Calculated properties

Calculations on a defect pair of an Al dopant on a Ga site and a B dopant on a Ga site (AlGa–BGa) in alpha-GaN (charge +1, spin 1/2, about Cs symmetry, nucleus: Ga with 4 N at 1.93 to 2.05 Å, 5.23 Å from the atom with the most spin, mean of 2 alike) with r²SCAN on HSE06 geometries yield a ⁶⁹Ga quadrupolar coupling constant CQ of 24.1 MHz and a spin density integrated over the atom's Voronoi cell of 0.001 electrons.